{"compound": "Hf5ZrN6", "space_group": "C2/m", "system": "neutral Hf vacancy (site 2 of 3), 36-atom cell", "method": "PBE", "electronic density of states near the Fermi level (within about 0.4 eV) [states/eV per atom]": 0.267}
{"compound": "monoclinic As2GaIn3Sb2", "space_group": "Cm", "method": "PET-MAD-S 1.6 (machine-learned potential)", "wavenumber of the lowest-lying optical phonon at the Brillouin zone centre (negative if imaginary) [cm⁻¹]": 40.25}
{"compound": "rhombohedral GeNi4Si3", "space_group": "R3", "method": "PET-OMat-S (machine-learned potential)", "G_Hill [GPa]": 34.36, "E_Hill [GPa]": 96.31, "elastic stiffness coefficient c11 [GPa]": 230.2, "elastic stiffness coefficient c12 [GPa]": 130.9, "elastic stiffness coefficient c13 [GPa]": 136.2, "elastic stiffness coefficient c33 [GPa]": 201.6}
{"compound": "Hg2Zn3S4Se", "space_group": "R3m", "system": "(11-20) surface, 5.9 Å film", "method": "PBEsol", "electron affinity χ [eV]": 4.2}
{"compound": "rhombohedral GaInSe2", "space_group": "R3m", "system": "sheet, 2-layer", "method": "PBE+D3(BJ)", "mean NN distance [Å]": 2.573, "out-of-plane distance between the outermost atoms [Å]": 13.30, "mean interlayer distance [Å]": 8.173}
{"compound": "tetragonal Ag2O8ReTc", "space_group": "I-4", "system": "neutral Ag-site vacancy (V_Ag) (site 1 of 2), relative to the pure elements, supercell of 24 atoms", "method": "RPBE", "remark": "doubtful: it includes the strain energy of another functional's geometry", "formation energy [eV]": 1.2}
{"compound": "FeB-type SiTi (100) surface", "system": "thickness t = 6.5 Å", "method": "LDA", "remark": "doubtful: it includes the strain energy of another functional's geometry", "surface energy per unit area [J/m^2]": 2.6}
{"compound": "In", "system": "(001) film, thickness: approx. 13 Å", "method": "PBE", "E_vac − EF [eV]": 3.9}
{"compound": "orthorhombic HfPb2S6Zr", "space_group": "Pmc21", "method": "WC", "effective mass of electrons [m_0]": 0.65}
{"compound": "Si3GeSn2", "space_group": "P3m1", "method": "PBEsol", "a-axis lattice constant [Å]": 4.138, "lattice constant c [Å]": 10.13, "density ρ [g/cm³]": 4.357, "mean NN distance [Å]": 2.476, "smallest separation between two non-hydrogen atoms [Å]": 2.343}
{"compound": "tetragonal Ag2AsKO4 (100) surface", "space_group": "I-42m", "system": "thickness t = 8.8 Å", "method": "r2SCAN+D4", "electron affinity χ [eV]": 4.4}
{"compound": "orthorhombic CdF4Mg", "space_group": "Cmmm", "system": "O substituting for F (O_F) (4-fold site), 6.25% O doping, +1.5% biaxial strain in the (010) plane ({110} in the parent tetragonal cell)", "method": "revPBE+D3(BJ)", "M_tot per cell [μ_B]": 1, "largest atomic spin magnetic moment [μ_B]": 0.907}